DFT results

TlCaI3 (space group Cmcm), gap: HSE06, wavelength: 589, thickness: 500; r²SCAN+rVV10 with independent particles and HSE06's gap, where absorption reaches 1 per μm (remark: by direct transitions alone, 0.29 eV above the indirect gap); photon energy at α = 1 × 10⁴ cm⁻¹ 4.38 eV
NaTbS<sub>2</sub> (space group R-3m), gap: HSE06, wavelength: 589, thickness: 500; PBE with independent particles and HSE06's gap, where absorption reaches 1 per μm (remark: by direct transitions alone, 0.87 eV above the indirect gap); photon energy at α = 1 × 10⁴ cm⁻¹ 3.92 eV
chalcopyrite ZnSnP2 (space group I-42d), gap: HSE06, wavelength: 589, thickness: 500; r²SCAN+rVV10 with independent particles and HSE06's gap, where absorption reaches 1 per μm; photon energy at α = 1 × 10⁴ cm⁻¹ 1.77 eV
BaHfSe<sub>3</sub> (space group Pnma), gap: G0W0, wavelength: 589, thickness: 500; r²SCAN+rVV10 with independent particles and G0W0's gap, where absorption reaches 1 per μm (remark: 0.55 eV above the gap); photon energy at α = 1 × 10⁴ cm⁻¹ 1.99 eV